{"formula": "Sr3Ca4Zn", "sg": "P4/mmm", "case": "(110) surface, film 8.2 angstroms in thickness", "xc": "r2SCAN meta-GGA", "WF [eV]": 2.65}
{"formula": "Zr5Ti3N8", "sg": "P4/mmm", "case": "W substituting for Zr (site 1 of 3), 20% W doping", "xc": "DFT-LDA", "DOS within ~0.4 eV of EF [states/eV per atom]": 0.421}
{"formula": "Hf6In5Sb", "sg": "Cmmm", "case": "(010) surface, film 6.6 angstroms in thickness", "xc": "AM05", "WF [eV]": 3.71}
{"formula": "Hf2MnIr", "sg": "P4/mmm", "case": "(110) surface, film 4.5 angstroms in thickness", "xc": "PBEsol+SOC", "DOS within ~0.2 eV of EF [states/eV per atom]": 1.048, "largest atomic spin magnetic moment [μB]": 2.578, "max. abs. orbital moment on a single atom [μB]": 0.022}